crystal	symmetry	system	theory	work function [eV]
Ta2W	#139	(001)-oriented surface, 14.6 Å thick film	GGA-PBEsol	4.09
BaCu2In	#166	(11-20)-oriented surface, 9.0 Å thick film	GGA-PBEsol	3.33
FePt4	#166	(10-11)-oriented surface, 9.4 Å thick film	r²SCAN	5.34
Y3Cu2Zn4	C2/m	(001) surface, 7.6 Å film	HSE06	3.62